Simulation summary

Within r²SCAN+rVV10, the 197Au Mössbauer spectrum of Ca2AuSb [Amm2] is found to have a QS(Au) of 3.97 mm/s, an EFG tensor eigenvalue Vzz for Au of 37.1 ×10²¹ V/m² and an Au-site field-gradient asymmetry parameter of 0.22.
A lanthanum substitutional on barium (La_Ba) in monoclinic Ba2BiSbO6 (at the allowed chemical potentials that minimize its formation energy) was studied in r²SCAN with HSE06 band edges, where its formation energy at the VBM for charge state +1 equals -0.61 eV and its formation energy at the VBM for charge state -1 equals 4.43 eV.
The oxygen self-interstitial (O_i) in AuAsO4 [No. 15] was studied in r²SCAN with HSE06 band edges, where its number of unpaired electrons (q = +2) equals 2.
Au-197 Moessbauer spectrometry of BaAu4SnSb2 [No. 123] was studied in r²SCAN+rVV10, where its QS(Au) equals 1.53 mm/s, its EFG tensor eigenvalue Vzz for Au equals 12.8 ×10²¹ V/m² and its Au-site field-gradient asymmetry parameter equals 0.90.